{"compound": "O vacancy near the interface of m-ZrO₂(001) on a-SiO₂", "system": "4.9 Å into the amorphous SiO2 from interface 1, at a site bonded to 2 Si", "method": "r²SCAN", "remark": "one site in one model; the same calculation in HSE06 missed its lab check", "CTL (+2/0) relative to the m-ZrO₂ VBM [eV]": 0.89}